First-principles data

monoclinic HfO2, Cu_i-C_O complex, most favourable atomic arrangement for each defect charge; HSE06 (remark: not checked against measurements); relaxation volume of the defect with charge -1, electron chemical potential at the VBM: 12.2 Å3; relaxation volume for q = -1, E_F at the CBM: 12.2 Å3; change in formation energy per unit tensile biaxial strain in the (001) plane for charge state -1 with the Fermi level at the valence band maximum: -213 meV/%; ∂E_form/∂ε for [100] uniaxial loading with free lateral relaxation, tensile strain positive, charge -1, Fermi energy at the VBM: -121 meV/%
a-InGaZnO4 (cooling rate 3 K/ps), O atom (bonded to 1 In and 3 Zn; 3.58 Å from the defect) at an O vacancy holding two H (charge +2; as one H on metal and a hydroxyl; the missing O was bonded to 1 In, 1 Ga and 2 Zn; nearest metals Ga at 1.9 Å, Zn at 2.1 Å, Zn at 2.5 Å, In at 2.6 Å and Ga at 3.5 Å); r²SCAN (remark: such values missed their lab check; a learned potential made the glass; includes a lasting rearrangement of the glass); C_Q(¹⁷O): -1.11 MHz; asymmetry η_Q of the quadrupole coupling tensor: 0.77
gas-phase reaction Rh(iPr-amd)(chd) + NH3 → Rh(NH2)(chd) + HiPr-amd, chd: 1,3-cyclohexadiene, iPr-amd: N,N'-diisopropylacetamidinato; transition-state theory on PBE0-D3(BJ) (remark: not checked against measurements; the saddle lies below the separated products; the barrier from the reactants' complex may be much higher); log10 of the pseudo-first-order rate constant in s⁻¹ at 100 Pa of co-reactant and 200 °C: -2.4; log10 of the pseudo-first-order rate constant in s⁻¹ at 100 Pa of co-reactant and 300 °C: -0.3; log10 of the pseudo-first-order rate constant in s⁻¹ at 100 Pa of co-reactant and 400 °C: 1.1
amorphous Si3N4 surface with 4.3 NH2 nm⁻² and 4.3 NH nm⁻², reaction Ru(C6H6)(chd) → Ru(C6H6)* + chd (Ru(C6H6)(chd) = (benzene)(1,3-cyclohexadiene)ruthenium), A = 1.16 nm² per cell; r²SCAN+rVV10 (remark: not checked against measurements; its edge-sharing tetrahedra may be unusually reactive; one patch of a glass that a learned potential made; the slab has a lower form); E(separated products) − E(separated reactants): 1.78 eV
the reaction Ru(tmm)(CO)3(g) + 1/3 Si3H8(g) → RuSi(s) + 2 C2H4(g) + 3 CO(g) + 1/3 H2(g), tmm: trimethylenemethane; RPBE//rev-vdW-DF2 (remark: this method missed its lab check, putting depositions too far uphill); electronic energy change of the reaction, ΔE: 0.93 eV; Gibbs free energy of reaction at 200 °C and 1 bar partial pressure of each gas: -1.94 eV; Gibbs free energy of reaction at 300 °C and 1 bar partial pressure of each gas: -2.51 eV; Gibbs free energy of reaction at 400 °C and 1 bar partial pressure of each gas: -3.07 eV
isolated system of two neutral magnesium atoms, putative electronic ground state; scalar-relativistic r²SCAN; energy of the HOMO with the atoms 0.1 Å apart: -1.32 eV; energy of the HOMO with the atoms 0.125 Å apart: -2.49 eV; energy of the HOMO with the atoms 0.15 Å apart: -4.88 eV; energy of the HOMO with the atoms 0.2 Å apart: -11.19 eV; energy of the HOMO with the atoms 0.25 Å apart: -10.11 eV; energy of the HOMO with the atoms 0.3 Å apart: -9.07 eV
Si(100)-(2×1), with one H on each dimer atom, after replacing 3.4 H per nm² by F, removal of one surface atom as SiF2(g), 1.18 nm² cell; r²SCAN+rVV10 (remark: not checked against measurements; an upper bound); energy required for removal at the least strongly held site found, any ligands being taken from the surface: 5.36 eV
adlayer of atomic Al on Al-terminated θ-CuAl2(001), in-plane cell area 1.46 nm²; RPBE//rev-vdW-DF2 (remark: not checked against measurements; lies above a mixture of thinner and denser layers in rev-vdW-DF2); E_f per adsorbate at 2.7 nm⁻² (average, referenced to bulk Al): 0.10 eV; E_f per adsorbate at 5.5 nm⁻² (average, referenced to bulk Al): 0.07 eV; E_f per adsorbate at 8.2 nm⁻² (average, referenced to bulk Al): 0.03 eV
NO_ads on molybdenum (321); r²SCAN+rVV10//rev-vdW-DF2 (remark: the same calculation in rev-vdW-DF2 missed its lab check; some starts fell apart, so it may be short-lived); surface binding energy of the adsorbate, E_b (negative if bound): -3.75 eV; energy of formation from NH3(g), H2O(g) and H2(g): 0.70 eV
clean (111) surface of copper, reaction C4H4N* + H2O → pyrrole + OH* at a full inhibitor layer of pyrrole (bound by pyrrole → C4H4N* + ½ H2; 4.0 per nm²), A = 1.48 nm² per cell; RPBE//r²SCAN+rVV10 (remark: r2SCAN+rVV10 missed its lab check on layers' densities and losses); transition-state energy relative to the separated reactants: 0.38 eV; energy change of reaction from isolated reactants to adsorbed products: 0.27 eV; energy of the separated products relative to the separated reactants, with surface annealing: -0.56 eV
V_OH defect (one H inside an O vacancy) in a-In-Sn-Zn-O with In:Sn:Zn = 3:1:2, averaged across sites; HSE06 (remark: a learned potential made the glass; not checked against measurements; in r2SCAN it would probably ionise first at some sites); lowest elementary-step barrier for H leaving a metal to become a hydroxyl, charge +1: 1.15 eV; easiest single-hop barrier for hydrogen migration among the metal cations, charge state +1: 1.47 eV
ordered Hf0.5Zr0.5O2 (space group No. 4), Cr_Zr center, ordered alloy, at the chemical-potential limit that minimizes the defect formation energy, μ_Cr = -4.49 eV and μ_Zr = -9.04 eV referenced to the elements; r²SCAN with HSE06 band edges (remark: not checked against measurements); E_form (E_F at midgap): 0.57 eV